Calculated properties

## rhombohedral Ga<sub>2</sub>Zn<sub>2</sub>Ca<sub>2</sub>Sr [R-3m, rhombohedral]
r2SCAN results
remark: doubtful
DOS within ~0.4 eV of E<sub>F</sub>: 0.364 states/eV per atom

## rhombohedral CuPt<sub>3</sub>Ca<sub>2</sub> [R-3m, rhombohedral]
PBEsol results
DOS within ~0.4 eV of E<sub>F</sub>: 0.504 states/eV per atom

## hexagonal AlGaTi<sub>4</sub>N<sub>2</sub> [P-6m2, hexagonal]
LDA results
DOS within ~0.4 eV of E<sub>F</sub>: 0.440 states/eV per atom

## rhombohedral Ga<sub>4</sub>Pt<sub>2</sub>RhBa [R-3m, rhombohedral], V<sub>Ga</sub><sup>0</sup> center (13-fold site), 32-atom supercell
r2SCAN+SOC results
DOS within ~0.4 eV of E<sub>F</sub>: 0.402 states/eV per atom

## hexagonal MnHf<sub>6</sub>As<sub>2</sub> [P-62m, hexagonal], P<sub>As</sub> center, 1/6 substitution
r2SCAN results
DOS within ~0.4 eV of E<sub>F</sub>: 0.620 states/eV per atom
spin polarisation near the Fermi level: 0.02 %
net spin magnetic moment per cell: 8.551 μB
largest local magnetic moment (spin contribution): 2.528 μB

## trigonal W<sub>2</sub>Ta<sub>2</sub>S<sub>7</sub>Te [P3m1, trigonal]
r2SCAN+D3(BJ)+SOC results
DOS within ~0.4 eV of E<sub>F</sub>: 0.336 states/eV per atom

## tetragonal AgPd<sub>2</sub>Se<sub>4</sub> [I4<sub>1</sub>/amd, tetragonal]
LDA results
DOS within ~0.4 eV of E<sub>F</sub>: 0.474 states/eV per atom

## rhombohedral SnIn<sub>2</sub>CuAu<sub>2</sub> [R3m, rhombohedral], O<sub>i</sub><sup>0</sup> center, 24-atom supercell
HSE06 results
DOS within ~0.4 eV of E<sub>F</sub>: 0.298 states/eV per atom

## orthorhombic Ta<sub>2</sub>LaN<sub>4</sub> [Cmcm, orthorhombic], Lu<sub>La</sub> center, 1/6 substitution
BEEF-vdW results
DOS within ~0.4 eV of E<sub>F</sub>: 0.175 states/eV per atom

## FeIr5 [Cmmm], neutral Ir vacancy (site 2 of 3), 48-atom cell
r2SCAN results
DOS within ~0.4 eV of E<sub>F</sub>: 0.938 states/eV per atom
spin polarisation near the Fermi level: 2.10 %
net spin magnetic moment per cell: 0.975 μB
largest local magnetic moment (spin contribution): 3.312 μB

## orthorhombic Ga<sub>2</sub>Ba<sub>3</sub>Ge<sub>2</sub> [Immm, orthorhombic], Pb<sub>Ga</sub> center, 1/10 substitution
HISS results
DOS within ~0.4 eV of E<sub>F</sub>: 0.286 states/eV per atom

## Ta3Si4 [I4/mmm]
PBEsol results
DOS within ~0.4 eV of E<sub>F</sub>: 0.433 states/eV per atom

## orthorhombic Ga<sub>2</sub>InCa<sub>5</sub> [Fmmm, orthorhombic], Ca<sub>In</sub><sup>0</sup> center, 32-atom supercell
r2SCAN results
DOS within ~0.4 eV of E<sub>F</sub>: 0.775 states/eV per atom

## B2 ScAl [Pm-3m]
HSE06 results
DOS within ~0.4 eV of E<sub>F</sub>: 0.334 states/eV per atom

## orthorhombic VLiF<sub>4</sub> [Cmmm, orthorhombic], Vac<sub>V</sub><sup>0</sup> center, 24-atom supercell
r2SCAN results
DOS within ~0.4 eV of E<sub>F</sub>: 0.351 states/eV per atom
spin polarisation near the Fermi level: 49.01 %
net spin magnetic moment per cell: 3.067 μB
largest local magnetic moment (spin contribution): 1.391 μB

## rhombohedral Pd<sub>4</sub>HfSc<sub>3</sub> [R-3m, rhombohedral], W<sub>Hf</sub> center, 1/4 substitution
AM05 results
DOS within ~0.4 eV of E<sub>F</sub>: 0.804 states/eV per atom

## tetragonal ZnPd<sub>9</sub>Zr<sub>2</sub> [P4/mmm, tetragonal]
LDA results
DOS within ~0.4 eV of E<sub>F</sub>: 0.503 states/eV per atom

## rhombohedral Al<sub>2</sub>Ga<sub>4</sub>N<sub>3</sub>As<sub>3</sub> [R3, rhombohedral]
PBEsol results
DOS within ~0.4 eV of E<sub>F</sub>: 0.177 states/eV per atom

## orthorhombic SnGaMg<sub>14</sub> [Amm2, orthorhombic], Ga<sub>Mg</sub><sup>0</sup> center (site 2 of 7), 32-atom supercell
HSE06 results
DOS within ~0.4 eV of E<sub>F</sub>: 0.342 states/eV per atom

## tetragonal CuAu<sub>5</sub>Mg<sub>4</sub> [P4/mmm, tetragonal]
AM05 results
DOS within ~0.4 eV of E<sub>F</sub>: 0.276 states/eV per atom

## hexagonal GeSi<sub>2</sub>C<sub>2</sub>Sn [P6<sub>3</sub>mc, hexagonal]
r2SCAN results
remark: doubtful
DOS within ~0.4 eV of E<sub>F</sub>: 0.109 states/eV per atom

## rhombohedral NbTi<sub>4</sub>CN<sub>4</sub> [R3m, rhombohedral]
HSE06 results
DOS within ~0.4 eV of E<sub>F</sub>: 0.299 states/eV per atom

## triclinic Zn<sub>2</sub>Au<sub>10</sub>Sr [P-1, triclinic]
PBEsol results
DOS within ~0.4 eV of E<sub>F</sub>: 0.292 states/eV per atom

## tetragonal MnCsAs [P4/nmm, tetragonal], V<sub>Cs</sub><sup>0</sup> center, 24-atom supercell
HSE06 results
remark: doubtful: this method may have relaxed the cell to another structure than the given one
DOS within ~0.4 eV of E<sub>F</sub>: 0.339 states/eV per atom